Calculated properties

DFT (PBEsol) predicts that the band of the rock of CH3 bonded to N (the 2nd highest in wavenumber of 4 such; one mode per cell) at the reacting site after the step O-H* + SiMe2(NMe2)2 → O-SiMe2(NMe2)* + HNMe2 on hydroxylated α-cristobalite SiO2(101) (single silanols, 4.9 OH/nm²) (supercell cross-section 1.6 nm²) (remark: not checked against measurements; the product may have lower forms; rough, from few k-points) has a total in-plane IR intensity per cell (both components added) of 18 km/mol.